According to rSCAN, Al3Ru (space group P6_3/mmc, hexagonal) has a cell volume per atom of 15 Å³ per atom.
At the GGA-PBEsol level, Ta7Mo (space group R-3m) (+2.4% uniaxial strain along [1-100]) shows a cell volume per atom of 17 Å³ per atom.